{"formula": "SmCsSe2", "sg": "R-3m", "xc": "PBEsol", "net magnetization [Bohr magnetons per atom]": 1.25}